1. Hf4ZrN6 [Cmcm]: r2SCAN meta-GGA states at Fermi level with spin-orbit coupling 0.23 per eV per atom, cohesive energy with spin-orbit coupling 7.19 eV/atom
2. Al8HfSc3 [P3m1, trigonal]: r2SCAN meta-GGA states at Fermi level with spin-orbit coupling 0.47 per eV per atom, cohesive energy with spin-orbit coupling 4.41 eV/atom
3. Cu2CePbCl8 [P-1, triclinic]: r2SCAN+rVV10 states at Fermi level with spin-orbit coupling 0.78 per eV per atom
4. HfTaMn4 [P-6m2]: r2SCAN meta-GGA states at Fermi level with spin-orbit coupling 0.51 per eV per atom, cohesive energy with spin-orbit coupling 4.55 eV/atom
5. Pt3BBi [C2/m, monoclinic]: r2SCAN meta-GGA states at Fermi level with spin-orbit coupling 0.42 per eV per atom
6. Pd6VTa [P4/mmm, tetragonal]: r2SCAN meta-GGA states at Fermi level with spin-orbit coupling 0.33 per eV per atom
7. Au5Pd6La [Immm, orthorhombic]: r2SCAN meta-GGA states at Fermi level with spin-orbit coupling 0.25 per eV per atom
8. IrNi2Co2 [C2/m, monoclinic]: r2SCAN meta-GGA states at Fermi level with spin-orbit coupling 0.83 per eV per atom, cohesive energy with spin-orbit coupling 4.94 eV/atom
9. Sn2Ta [Fddd, orthorhombic]: r2SCAN meta-GGA states at Fermi level with spin-orbit coupling 0.51 per eV per atom
10. BiPdNp [F-43m, cubic]: r2SCAN+rVV10 states at Fermi level with spin-orbit coupling 0.06 per eV per atom
11. USrBa2As4 [P2/m, monoclinic]: r2SCAN+rVV10 states at Fermi level with spin-orbit coupling 0.28 per eV per atom
12. La2RuRh3Sb4 [P-4m2]: r2SCAN meta-GGA states at Fermi level with spin-orbit coupling 0.59 per eV per atom